Computed values

When the point defect Pt_Ir in Ti2Ir2Au (#127) (site fraction 1/12) is calculated with PBEsol, the mean density of states in a window of roughly ±0.4 eV centred on EF is 0.619 states/eV per atom.
When V5Co8 (#166) is calculated with r²SCAN (remark: doubtful), the heat of formation is 0.0 eV/atom.
We ran r²SCAN on the point defect Fe_Ni in La2NiPtO6 (#12) (site fraction 1/4) (remark: not the ground state) and found that its net spin magnetic moment per cell is 10 μB and its largest on-site spin moment is 3.607 μB.
We ran HSE06 on the point defect Sb_i^{0} in ordered GaAs0.25Sb0.75 (#8) (supercell size: 32 atoms) and found that its theoretical energy gap between occupied and unoccupied states is 0.000 eV.